With HSE06 on r2SCAN geometries, we obtain for a Ga atom (bonded to 4 O at 1.81 to 1.88 Å) (the 4th highest in coupling of 4 such) in reduced-density amorphous InGaZnO4 (ρ = 5.24 g cm⁻³) (defect-free quenched configuration #3) (remark: such values missed their lab check; a learned potential made the glass) a ⁷¹Ga quadrupole coupling constant (C_Q) of -12.8 MHz.